{"formula": "LiLaGe (lithium lanthanum germanide)", "sg": "No. 189", "case": "spin-unpolarized", "xc": "r2SCAN", "V/N [A^3/atom]": 23.9}
{"formula": "Cs3SI", "sg": "Pnma", "case": "(001) surface", "xc": "r2SCAN", "remark": "perhaps lowered by a distortion", "E_surf [J m⁻²]": 0.18}